Simulation summary

Calculations on Sr3AsBi (space group Pmmn) with PBEsol yield an electron effective mass m* of 0.11 m_e.